First-principles data

[ωB97M-V//PBE0-D3(BJ)] the gas-phase reaction Ru(allyl)2(cod) + H2 → Ru(allyl)H(cod) + propene, cod: 1,5-cyclooctadiene (remark: not checked against measurements; oxidative addition wasn't searched): activation enthalpy at 298 K (one step, from separated reactants) = 111.2 kJ/mol, Gibbs energy of activation at 298 K and 1 bar (one step, from separated reactants) = 139 kJ/mol, Gibbs energy of activation at 500 K and 1 bar (one step, from separated reactants) = 161 kJ/mol, Gibbs energy of activation at 700 K and 1 bar (one step, from separated reactants) = 184 kJ/mol
[ωB97M-V//PBE0-D3(BJ)] gas-phase reaction Sb(OEt)3 + NH3 → Sb(NH2)(OEt)2 + EtOH (remark: not checked against measurements; the barrier from the reactants' complex may be much higher): activation enthalpy at 298 K (one step, from separated reactants) = 73.8 kJ/mol, Gibbs energy of activation at 298 K and 1 bar (one step, from separated reactants) = 125 kJ/mol, Gibbs energy of activation at 500 K and 1 bar (one step, from separated reactants) = 159 kJ/mol, Gibbs energy of activation at 700 K and 1 bar (one step, from separated reactants) = 193 kJ/mol
[CCSD(T)//PBE0-D3(BJ)] the gas-phase reaction Se(OEt)2 + NH3 → Se(NH2)(OEt) + EtOH (remark: not checked against measurements; the barrier from the reactants' complex may be much higher): activation enthalpy at 298 K (one step, from separated reactants) = 139.5 kJ/mol
[PBE0-D3(BJ)] gas-phase reaction La(OEt)3 + NH3 → La(NH2)(OEt)2 + EtOH (remark: not checked against measurements; the saddle lies below the separated products; the reactants first form a complex; the barrier from the reactants' complex may be much higher): activation enthalpy at 298 K (one step, from separated reactants) = -8.4 kJ/mol, activation entropy at 298 K and 1 bar (one step, from separated reactants) = -158 J/(mol K)
[ωB97M(2)//PBE0-D3(BJ)] gas-phase reaction CH3N(CH3)CH2CH2NCH2 → HN(CH3)2 + CH2CHNCH2 (remark: the same calculation in ωB97M-V missed its lab check on main-group barriers): activation enthalpy at 298 K (one step) = 230.0 kJ/mol
[PBE0-D3(BJ)] the gas-phase reaction TiBr4 + HF → TiFBr3 + HBr (remark: not checked against measurements; the barrier from the reactants' complex may be much higher): activation enthalpy at 298 K (one step, from separated reactants) = 31.4 kJ/mol, activation entropy at 298 K and 1 bar (one step, from separated reactants) = -126 J/(mol K)
[CCSD(T)//PBE0-D3(BJ)] gas-phase reaction SiH2(NEt2)2 → SiH(NEt2) + HNEt2 (remark: not checked against measurements): activation enthalpy at 298 K (one step) = 279.6 kJ/mol
[ωB97M(2)//PBE0-D3(BJ)] gas-phase reaction Zr(OMe)4 + HF → ZrF(OMe)3 + MeOH (remark: not checked against measurements; the reactants first form a complex; the barrier from the reactants' complex may be much higher): activation enthalpy at 298 K (one step, from separated reactants) = -40.4 kJ/mol
[ωB97M(2)//PBE0-D3(BJ)] gas-phase reaction AlMe2(OEt) → AlHMe2 + MeCHO (remark: not checked against measurements; the saddle lies below the separated products): activation enthalpy at 298 K (one step) = 156.6 kJ/mol
[r2SCAN-D4//PBE0-D3(BJ)] gas-phase reaction Zr(nBu)(NMe2)3 → ZrH(NMe2)3 + C4H8, C4H8: 1-butene (remark: not checked against measurements): activation enthalpy at 298 K (one step) = 119.3 kJ/mol
[r2SCAN-D4//ωB97X-D3(BJ)] gas-phase reaction MoCl5 + SiH(OSiH3)3 → MoHCl4 + SiCl(OSiH3)3, second reactant: a molecular model of a hydride; surface modeled: silica (remark: not checked against measurements): activation enthalpy at 298 K (from separated reactants, doublet path) = 31.2 kJ/mol
[ωB97M-V//ωB97X-D3(BJ) (ωB97X-V for some structures)] addition channel of the gas-phase WOF4 + NH3 reaction leading to W(NH2)(OH)F4 (remark: not checked against measurements): activation enthalpy at 298 K (from separated reactants, singlet path) = 104.9 kJ/mol
[PBE0-D3(BJ)] the gas-phase reaction Zn(N(CH3)2)(C2H5) → ZnH(C2H5) + CH3NCH2 (remark: the same calculation in ωB97M-V missed its lab check on main-group barriers): activation enthalpy at 298 K (one step) = 168.6 kJ/mol, activation entropy at 298 K and 1 bar (one step) = -14 J/(mol K)
[PBE0-D3(BJ)//ωB97X-D3(BJ)] addition channel of the gas-phase MoO2I2 + NH3 reaction leading to MoO(NH2)(OH)I2 (remark: not checked against measurements): activation enthalpy at 298 K (from separated reactants, singlet path) = 84.7 kJ/mol
[ωB97M-V//ωB97X-D3(BJ)] gas-phase reaction RhCl3 + N2H4 → Rh(NH2NH)Cl2 + HCl (remark: this method missed its lab check on activation energies; the saddle lies below the separated products; a ground state's spin is unsure): activation enthalpy at 298 K (from separated reactants, singlet path) = -144.8 kJ/mol
[r2SCAN-D4//ωB97X-D3(BJ)] gas-phase reaction TiF4 + HI → TiF3I + HF (remark: the same calculation in ωB97M-V missed its lab check on activation energies): activation enthalpy at 298 K (from separated reactants, singlet path) = 48.5 kJ/mol
[r2SCAN-D4//ωB97X-D3(BJ)] gas-phase reaction TiI4 + H2O2 → Ti(OOH)I3 + HI (remark: the same calculation in ωB97M-V missed its lab check on activation energies): activation enthalpy at 298 K (from separated reactants, singlet path) = -16.8 kJ/mol
[ωB97M-V//PBE0-D3(BJ)] gas-phase reaction Hf(NMe2)3(OtBu) → Hf(NMe2)3(OH) + Me2C=CH2 (remark: not checked against measurements): activation enthalpy at 298 K (one step) = 256.7 kJ/mol, Gibbs energy of activation at 298 K and 1 bar (one step) = 257 kJ/mol, Gibbs energy of activation at 500 K and 1 bar (one step) = 256 kJ/mol, Gibbs energy of activation at 700 K and 1 bar (one step) = 255 kJ/mol
[CCSD(T)//ωB97X-D3(BJ)] SiBr4 + CH3 → SiBr3 + CH3Br (abstraction, gas phase) (remark: the same calculation in ωB97M-V missed its lab check on activation energies; its basis overbinds saddles with such heavy atoms, so the barrier is probably too low): activation enthalpy at 298 K (from separated reactants, doublet path) = 88.1 kJ/mol
[PBE0-D3(BJ)] gas-phase reaction MoCl5 + NH3 → MoCl4(NH2) + HCl (remark: not checked against measurements; the barrier from the reactants' complex may be much higher): activation enthalpy at 298 K (one step, from separated reactants) = 14.8 kJ/mol, activation entropy at 298 K and 1 bar (one step, from separated reactants) = -147 J/(mol K)
[ωB97M-V//PBE0-D3(BJ)] gas-phase reaction P(NHtBu)3 → P(NH2)(NHtBu)2 + Me2C=CH2 (remark: not checked against measurements): activation enthalpy at 298 K (one step) = 283.6 kJ/mol, Gibbs energy of activation at 298 K and 1 bar (one step) = 282 kJ/mol, Gibbs energy of activation at 500 K and 1 bar (one step) = 281 kJ/mol, Gibbs energy of activation at 700 K and 1 bar (one step) = 280 kJ/mol
[PW6B95-D3(BJ)//ωB97X-D3(BJ)] addition channel of the gas-phase MoOCl4 + HI reaction leading to Mo(OH)Cl4I (remark: not checked against measurements): activation enthalpy at 298 K (from separated reactants, singlet path) = 99.2 kJ/mol
[RPBE//PBE0-D3(BJ)] the gas-phase reaction Al(CH3CH(CH2)CH3)2(MeCp) → Al(CH3CH(CH2)CH3)(MeCp)(CH3) + CH3CHCH2 (remark: the same calculation in ωB97M-V missed its lab check on main-group barriers; a bond opens before this saddle, over an unknown barrier): activation enthalpy at 298 K (one step) = 147.4 kJ/mol
[PW6B95-D3(BJ)//ωB97X-D3(BJ)] gas-phase reaction CoCp(CO) + Si(OH)(CH3)(OSiH3)2 → CoH(OSi(CH3)(OSiH3)2)Cp(CO), second reactant: a molecular model of a silanol beside a methyl; surface modeled: a low-k organosilicate (remark: not checked against measurements): activation enthalpy at 298 K (from separated reactants, singlet path) = 83.8 kJ/mol